First-principles data

Ba2Rh3IrSn4 [P-4m2, No. 115] | r2SCAN meta-GGA | cell length a 4.593 angstrom | length of lattice vector c 11.05 angstrom
Mo3GeSi5 [Imm2, No. 44], (110) surface, t_film = 12.2 Å | WC | electron work function 4.7 eV
MgPdGa [I4mm] | MACE-MPA-0 (machine-learned potential) | bulk modulus 75 GPa
ordered Mg0.4Cd0.6S [Imm2, No. 44] | r2SCAN meta-GGA | V/N 24 Å^3/atom
VBiO3 [Pnma, No. 62], (100) surface, t_film = 5.6 Å | DFT (PBEsol) | total magnetic moment per atom 0.2 Bohr magnetons per atom
Cu2ZnSiS3Te [Cm, No. 8], (010) surface, t_film = 11.3 Å | r2SCAN meta-GGA | VBM depth below vacuum 5.7 eV
ordered Ge0.6Si0.4 [Imm2, No. 44], neutral native Si interstitial (Si(i)), supercell of 30 atoms | GFN1-xTB (tight binding) | calculated highest occupied to lowest unoccupied eigenvalue gap 0.000 eV
Na5CuO2Te [P4/mmm, No. 123], neutral Na-site vacancy (VNa) (14-fold site), 36-atom supercell, elemental reference states | r2SCAN+D4 | formation energy 2.6 eV
Ca2TeCl2 [P-3m1, No. 164], Sb at the Te position (SbTe), 1 of 6 replaced | HLE17 | largest on-site spin moment 0.288 μB
KLiZnTe2 [C2/m], (100) surface, 6.0 Å film | HSE12 | E_vac − E_CBM 1.9 eV
NbNiGe [Pnma, No. 62], (100) surface, t_film = 9.4 Å | HSE06 hybrid DFT | DOS within ~0.2 eV of EF 0.628 states/eV per atom
Cs2RbFeF6 [Fm-3m, No. 225] | r2SCAN meta-GGA | largest on-site spin moment 4.264 μB